B2 YIn by WC → average DOS within approximately ±0.2 eV of the Fermi level 0.495 states/eV per atom, average Fermi velocity 4.241 10⁵ m/s
Mg<sub>3</sub>PbS<sub>4</sub> in Pm-3m by PET-OMAD-S (machine-learned potential) → volume per atom 20 Å³ per atom
TiZrC2 in I41/amd by PET-MAD-S 1.6 (machine-learned potential) → volume per atom 12 Å³ per atom
Ti<sub>3</sub>AlGe in Pm-3m by GGA-PBEsol → volume per atom 20 Å³ per atom